First-principles data

r2SCAN with semicore states predicts that an In atom (bonded to 5 O at 2.07 to 2.19 Å) in a-In-Ga-O (cation ratio In:Ga = 2:1) (defect-free, quenched sample 6) (remark: such values missed their lab check, which had only other elements; a learned potential made the glass) has a ¹¹⁵In C_Q of -207 MHz.
r2SCAN with semicore states gives an In atom (bonded to 5 O at 2.10 to 2.17 Å) in a-In-Zn-O (cation ratio In:Zn = 2:1) (defect-free, quenched sample 5) (remark: such values missed their lab check, which had only other elements; a learned potential made the glass; the sign means little, as η is near 1) a ¹¹⁵In C_Q of 234 MHz.